Computed values

We ran r²SCAN on NbIr₃ (Pm3̄m) and found that its states at the Fermi level per eV per atom of its element (Nb 4d) is 0.16 and its states at the Fermi level per eV per atom of its element (Ir 5d) is 0.32. We ran r²SCAN on Y₃Fe₈Ni (R3̄m) and found that its states at the Fermi level per eV per atom of its element (Y 4d) is 0.41, its states at the Fermi level per eV per atom of its element (Fe 3d) is 0.45 and its states at the Fermi level per eV per atom of its element (Ni 3d) is 0.20.